Simulation summary

[r2SCAN meta-GGA] La3Re2O10(021) surface [C2/m, No. 12]: surface formation energy = 0.9 J/m2
[r2SCAN meta-GGA] Sc3IrAg2 [Cmmm, No. 65]: net spin moment = 0.0 Bohr magnetons per atom